Simulation summary

[r2SCAN+SOC] Cu1 Te2 Zr6 (P-62m), (10-10) face, film 19.7 angstroms in thickness: DOS within ~0.2 eV of EF = 0.927 states/eV per atom
[PBEsol+DMFT] Br2 I6 Nb1 Ta1 (C2): maximum dynamically screened moment of a d shell in the paramagnetic state = 0.035 μ_B, maximum short-time (τ = 0) d-shell moment = 1.615 μ_B
[GGA-PBEsol] YI3, neutral Y vacancy in a sheet, 32-atom cell, I-rich: formation enthalpy = 0.51 eV
[HSE] Al4 Ba1 O8 Sr1 (P-31m): calculated largest gap near EF = 6.204 eV, calculated E_LUMO − E_HOMO = 6.204 eV
[HSE] Ti2CrRh (P4/mmm), neutral Ti-on-Cr antisite, 32-atom cell: DOS within ~0.4 eV of EF = 0.537 states/eV per atom
[r²SCAN] Al2 Cu3 Ti5 (P3m1), neutral Al_Ti defect (site 4 of 5), 40-atom cell, μi = μi(pure element): formation enthalpy = -0.97 eV
[optB88-vdW+U] Ag1 Cu2 Li1 O4 (Pmm2): DOS within ~0.4 eV of EF = 0.410 states/eV per atom
[r²SCAN] TiCoPdGa (I-4m2), Zn substituting for Ga, 1 in 8: cell parameter a = 3.893 Å, c-axis length = 7.071 Å, ⟨dNN⟩ (dopant site, 12-fold coordination) = 2.668 Å, change in average atomic volume = -0.177 %
[HSE] Al4 Au3 Mg1 Sr2 (C222), Tl_Al defect (site 1 of 3), 1/12 substitution: DOS within ~0.4 eV of EF = 0.411 states/eV per atom
[HSE] Cd2 In1 O8 Sc3 (Cm), neutral V_O defect (site 8 of 8), 28-atom cell, μi = μi(pure element) (remark: doubtful: it includes the strain energy of another functional's geometry): formation enthalpy = 2.75 eV
[r²SCAN] Al4 Mg1 Y1 (P-3m1), (10-10) face, film 4.8 angstroms in thickness: workfunction = 3.56 eV
[TASK] Mn1 Te1 (I-4m2), Sb_Te defect, 1/16 substitution: largest local spin magnetic moment μ_spin = 4.455 μ_B
[mBEEF] HfTi4Te10 (P-3m1): DOS within ~0.4 eV of EF = 0.438 states/eV per atom
[r²SCAN] Co1 Ni2 Pt1 (I4/mmm), (100) face, film 5.4 angstroms in thickness: workfunction = 4.90 eV
[HSE] Ag1 Li1 Lu2 Te4 (P2/m): volume = 28.0 Å³/atom
[PET-OMat-S (machine-learned potential)] O5 Sc2 Zn2 (R3m), Hf_Sc defect (5-fold site), 1/8 substitution: energy of substitution = 0.61 eV